Mg4SSeTe2 in #160; LDA; m<sub>h</sub>* (harmonic average over directions) 0.469 m0
cubic TlRbSe in F-43m; BEEF-vdW; m<sub>h</sub>* (harmonic average over directions) 1.107 m0; C<sub>11</sub> 26.55 GPa; C<sub>12</sub> 10.59 GPa; C<sub>44</sub> -3.03 GPa
tetragonal Cs<sub>4</sub>Ca<sub>4</sub>SbPAs<sub>2</sub> in I4mm; optPBE-vdW (remark: doubtful); m<sub>h</sub>* (harmonic average over directions) 1.344 m0
monoclinic yttrium monoaluminate in P2<sub>1</sub>/m; r2SCAN; m<sub>h</sub>* (harmonic average over directions) 1.907 m0